At the r2SCAN level, Sr2GeAsN (P21/m) (calculated at 600 K) shows a frequency below which heat is carried (50%) of 47 cm-1 and a frequency below which heat is carried (90%) of 138 cm-1. At the r2SCAN level, BaBi2Mo4O16 (C2/c) shows a highest phonon frequency of 975 cm-1, a mean phonon frequency of 352 cm-1, a Debye temperature of the mean phonon frequency of 676 K, a widest phonon gap of 228 cm-1, a zero point energy of 65.5 meV/atom and an isochoric specific heat at 298 K of 0.367 J/(g K). At the r2SCAN level, Ca2GaTaO6 (P21/c) (at 600 K) shows a lattice thermal conductivity of 3.2 W/(m K), an isotopically pure lattice thermal conductivity of 3.2 W/(m K), a lattice thermal conductivity in 100 nm grains of 2.8 W/(m K), a lattice thermal diffusivity of 0.94 mm²/s, an isochoric heat capacity of 3.37 MJ/(m³ K) and a heat capacity weighted anharmonic linewidth percent of frequency of 5.0. At the r²SCAN+U level, NiAs2O6 (P-31m) (calculated at 300 K) shows a lattice thermal conductivity (a) of 26 W/(m K), a lattice thermal conductivity (b) of 26 W/(m K) and a lattice thermal conductivity (c) of 15 W/(m K). At the r²SCAN+SOC level, hole carriers in CaZnGe (P-6m2) (remark: The undoped crystal's own electrons and holes change the coefficient by 10 μV/K or more up to 10²¹ per cm³ at 300 K, up to 10²¹ at 600 K and up to 10²¹ at 900 K, and the second set's often at heavier doping and lower temperature too. Those values, of which some even have their sign reversed, hang on the overlap, and on giving electrons and holes the same relaxation time. r2SCAN can close a real gap. HSE06 gives these bands no gap) shows a Seebeck coefficient at 600 K (doping 1e+18 per cm³) of -7 μV/K, a Seebeck coefficient at 600 K (doping 1e+19 per cm³) of -7 μV/K, a Seebeck coefficient at 600 K (doping 1e+20 per cm³) of -6 μV/K and a Seebeck coefficient at 600 K (doping 1e+21 per cm³) of 10 μV/K. At the r²SCAN+SOC level, conduction electrons in Mg14CdZnO16 (Pmmm) shows a Seebeck coefficient at 600 K (doping 1e+18 per cm³) of -453 μV/K, a Seebeck coefficient at 600 K (doping 1e+19 per cm³) of -259 μV/K and a Seebeck coefficient at 600 K (doping 1e+20 per cm³) of -97 μV/K. According to r2SCAN, LaPt5 (P6/mmm) has a root mean square Fermi speed of 0.53 ×10⁶ m/s, a coupling weighted logarithmic mean phonon energy of 9.9 meV, a coupling weighted root mean square phonon energy of 12 meV, a lambda times mean square phonon energy of 62 meV², a phonon energy below which half of lambda lies of 9.4 meV and a highest phonon energy of 29 meV. According to r²SCAN+SOC, hole carriers in hexagonal Na3P (P63/mmc) (remark: The undoped crystal's own electrons and holes change the coefficient by 10 μV/K or more up to 10¹⁸ per cm³ at 900 K, and the second set's often at heavier doping and lower temperature too. Those values hang on the gap, and on giving electrons and holes the same relaxation time. r2SCAN usually makes a gap too narrow. HSE06 gives these bands a gap of 1.08 eV) has a Seebeck coefficient at 900 K (doping 1e+18 per cm³) of 377 μV/K, a Seebeck coefficient at 900 K (doping 1e+19 per cm³) of 622 μV/K, a Seebeck coefficient at 900 K (doping 1e+20 per cm³) of 431 μV/K and a Seebeck coefficient at 900 K (doping 1e+21 per cm³) of 236 μV/K. At the r²SCAN+U and HSE06 level, CrWO3 (P21/c) shows a strongest infrared line of 448 cm-1, a strongest infrared line's intensity of 629 km/mol, a total infrared intensity of 3823 km/mol and a highest polar longitudinal frequency of 702 cm-1. At the r²SCAN+SOC level, electrons in Ca4GeN4 (P21/c) shows a Seebeck coefficient at 900 K (doping 1e+18 per cm³) of -523 μV/K, a Seebeck coefficient at 900 K (doping 1e+19 per cm³) of -327 μV/K and a Seebeck coefficient at 900 K (doping 1e+20 per cm³) of -148 μV/K. At the r2SCAN level, Cu2CdSiSeS3 (Cm) shows an elastic constant (C46) of -0.4 GPa. At the r²SCAN+SOC level, hole carriers in ε-Ag2V4O11 (C2/m) (remark: The undoped crystal's own electrons and holes change the coefficient by 10 μV/K or more up to 10¹⁸ per cm³ at 600 K and up to 10²⁰ at 900 K, and the second set's often at heavier doping and lower temperature too. Those values, of which some even have their sign reversed, hang on the gap, and on giving electrons and holes the same relaxation time. r2SCAN usually makes a gap too narrow. HSE06 gives these bands a gap of 1.87 eV) shows a Seebeck coefficient at 300 K (doping 1e+18 per cm³) of 693 μV/K, a Seebeck coefficient at 300 K (doping 1e+19 per cm³) of 494 μV/K, a Seebeck coefficient at 300 K (doping 1e+20 per cm³) of 296 μV/K and a Seebeck coefficient at 300 K (doping 1e+21 per cm³) of 104 μV/K. According to r2SCAN, AgGaGeS4 (I-4) (remark: signs depend on the cell's orientation) has a piezoelectric stress coefficient (e14) of -0.15 C/m², a piezoelectric stress coefficient (e15) of -0.12 C/m², a piezoelectric stress coefficient (e31) of 0.01 C/m² and a piezoelectric stress coefficient (e36) of -0.19 C/m². According to r²SCAN+rVV10, h-BN (P63/mmc) has a rms displacement along one axis at 298 K (B) of 0.081 Å and a rms displacement along one axis at 298 K (N) of 0.085 Å. According to r²SCAN+SOC, KMgSb (P4/nmm) has a undoped carriers of each sign (900 K) of 4.3e+15 per cm³. At the r2SCAN level, Sr4Al6O12Se (I-43m) (calculated at 300 K) shows a frequency below which heat is carried in 100 nm grains (50%) of 125 cm-1 and a frequency below which heat is carried in 100 nm grains (90%) of 502 cm-1.